DFT results

With TASK, we obtain for V_O defect in the interface region of Al₂O₃ on Ge(001) (depth 1.4 Å in a-Al₂O₃ from interface 1, top Ge(001) face/Al₂O₃, site bound to 1 Ge and 1 Al) (remark: one site in one model; one charge is only metastable; includes a wider rearrangement of the stack; not converged with the cell's size; a lower structure may be missing; the same calculation in HSE06 missed its lab check) a (+2/0) charge transition level above the Ge VBM of -0.41 eV.
With TASK, we obtain for Ge_DB (three Ge neighbors) in the vicinity of the interface between N-containing GeO₂ and Ge(001) (0.9 Å deep in Ge, measured from interface 2) (remark: one site in one model; one charge is only metastable; the same calculation in HSE06 failed its lab check on Si and SiC) a (+1/0) charge transition level above the Ge VBM of -0.56 eV and a (0/-1) charge transition level above the Ge VBM of -0.02 eV.
Calculations on a Ge dangling bond (backed by two Ge and one O) with P in place of the Ge near the interface of HfO2 on Ge(001) (0.3 Å into the germanium from its lower (001) interface with HfO₂ (interface 2)) with r2SCAN (remark: one site in one model; one charge is only metastable; includes a wider rearrangement of the stack; the same calculation in HSE06 missed its lab check) yield a (0/-2) charge transition level above the Ge VBM of 0.49 eV.